H loss from cyclic CH(SiH2)CHCHCHCH* to cyclic CH(SiH)CHCHCHCH* and adsorbed H on Si-terminated Mo3Si(110); optB88-vdW//rev-vdW-DF2 (remark: not checked against measurements); ΔEr (each adsorbed species calculated separately): 0.43 eV
RuAl(110) slab, initially bare, with H surface coverage of 23.9 atoms per square nanometre, removal of one surface atom as RuH2(g), 1.00 nm² slab cell; rev-vdW-DF2//r2SCAN+rVV10 (remark: not checked against measurements; an upper bound; r2SCAN+rVV10's magnetism here may be an artefact); energy required for removal at the least strongly held site found, any ligands being taken from the surface: 6.36 eV
neutral Cl atom interacting with a neutral Ir atom in vacuum, lowest electronic state found, relative to the separated-atom limit; scalar-relativistic ωB97M-V (remark: not checked against measurements); pair interaction energy at an interatomic distance of 0.7 Å: 585.4 eV; pair interaction energy at an interatomic distance of 0.8 Å: 353.2 eV; pair interaction energy at an interatomic distance of 0.9 Å: 214.4 eV
stack of MoS2, MoS2 and WS2 (bottom to top) in AbA CaC BcB stacking, stacking listed bottom to top, anions in uppercase, layers strained to a common in-plane lattice constant; r2SCAN+rVV10 (remark: not checked against measurements); Δne transferred upwards from layer 1 to layer 2: -1.78 ×10¹² cm⁻²; Δne transferred upwards from layer 2 to layer 3: -2.59 ×10¹² cm⁻²